Simulation summary

tetragonal rutile SnO2, Mg incorporated on the Sn sublattice, q = -1, spin S = 1/2 / HSE / on-site force constant of Mg (softest direction): 7.6 eV/Å² / on-site force constant of Mg (intermediate direction): 11.8 eV/Å² / on-site force constant of Mg (stiffest direction): 12.5 eV/Å²